The removal of one surface atom as GeCl(g) on Ge(100)-(2×1), with one Cl on each dimer atom, after adsorbing 0.8 O per nm² (1.28 nm² cell) was studied in RPBE//r2SCAN+rVV10 (remark: not checked against measurements; a rebuilt layer, which a real surface needn't reach; an upper bound), where its energy cost of removal at the easiest site found, with any ligands abstracted from the surface equals 2.91 eV.

Within r2SCAN+rVV10, the removal of one surface atom as CH4(g) on 4H polytype SiC(11-20), adsorbed H coverage 22.4 nm⁻² on the initially clean surface (1.07 nm^2 surface supercell) (remark: not checked against measurements; a rebuilt layer, which a real surface needn't reach; an upper bound) is found to have an energy cost of removal at the easiest site found, with any ligands abstracted from the surface of 3.19 eV.